DFT results

CsF6KMg2 [Fm-3m, #225] by PBEsol → calculated band-gap energy 6.70 eV